First-principles data

Cu(111) with one top-layer Cu atom replaced by S
functional: BEEF-vdW on rescaled rev-vdW-DF2 geometries
remark: the same calculation in rev-vdW-DF2 missed its lab check on pure metals
formation energy of substitutional S on the Cu site relative to H₂S(g) − H₂(g) and Cu(s): -0.46 eV
seg. energy (ref. like site at depth 4.1 Å, negative favors this site): -1.21 eV

I_Sc in Al₃Sc(111) (Al/Sc-terminated, site depth 0.2 Å), I shifts off the site during geometry optimization
functional: rev-vdW-DF2
remark: this method missed its lab check on pure metals
formation energy of substitutional I on the Sc site relative to HI(g) − 1/2 H₂(g) and Sc(s): 0.48 eV
seg. energy (ref. like site at depth 4.9 Å, negative favors this site): -4.52 eV

substitutional Cl at the Mo site 1.5 Å below the Si-terminated Mo₃Si(110) surface, Cl shifts off the site during geometry optimization
functional: r²SCAN+rVV10 on rescaled rev-vdW-DF2 geometries
remark: the same calculation in rev-vdW-DF2 missed its lab check on pure metals; metastable, as the impurity lies lower away from the site
formation energy of substitutional Cl on the Mo site relative to HCl(g) − 1/2 H₂(g) and Mo(s): 2.36 eV
seg. energy (ref. like site at depth 4.1 Å, negative favors this site): -2.27 eV

substitutional F at a top-layer Si site of the Si-terminated C54-TiSi₂(111) surface, unit cell with a < b < c, F leaves the site during geometry optimization
functional: rev-vdW-DF2
remark: this method missed its lab check on pure metals; the clean surface is partly reconstructed
formation energy of substitutional F on the Si site relative to HF(g) − 1/2 H₂(g) and Si(s): -0.91 eV
seg. energy (ref. like site at depth 4.4 Å, negative favors this site): -2.80 eV

Mo substituting for one Al atom in the top layer of Al/Rh-terminated RhAl(110)
functional: rev-vdW-DF2
remark: this method missed its lab check on pure metals
substitutional formation energy E_form (Mo supplied by solid molybdenum, Al removed to solid aluminum): 2.96 eV
seg. energy (ref. like site at depth 4.3 Å, negative favors this site): -0.49 eV

Mo in place of one Ru atom 4.3 Å below the Al-terminated RuAl(100) surface
functional: BEEF-vdW on rescaled rev-vdW-DF2 geometries
remark: the same calculation in rev-vdW-DF2 missed its lab check on pure metals
substitutional formation energy E_form (Mo supplied by solid molybdenum, Ru removed to solid ruthenium): 1.11 eV

N in place of one Si atom in the top plane of the Si-terminated MnP-type RhSi(011) surface, indexed with b < a < c, N off-site after relaxation
functional: BEEF-vdW on rescaled rev-vdW-DF2 geometries
remark: the same calculation in rev-vdW-DF2 missed its lab check on pure metals; metastable, as the impurity lies lower away from the site
formation energy of substitutional N at the Si site relative to NH₃(g) − 3/2 H₂(g) and Si(s): 3.57 eV
seg. energy (ref. like site at depth 4.2 Å, negative favors this site): -0.97 eV

substitutional Ge at a site 5.2 Å below the Rh(110) surface
functional: BEEF-vdW on rescaled rev-vdW-DF2 geometries
remark: the same calculation in rev-vdW-DF2 missed its lab check on pure metals
substitutional formation energy E_form (Ge supplied by solid germanium, Rh removed to solid rhodium): -0.81 eV